DFT (LDA) gives Fe$_2$CoPd [P4/mmm, #123] a near-Fermi-level density of states (DOS, window half-width ≈ 0.2 eV) of 0.769 states/eV per atom, an average band velocity magnitude at E$_F$ of 3.228 10⁵ m/s, a DOS spin polarization near E$_F$ of -60.98 % and a highest spin magnetic moment among all atomic sites of 2.812 μB.
MACE-MPA-0 (machine-learned potential) predicts that FeMoPSb [Pm, #6] has an incompressibility of 133 GPa.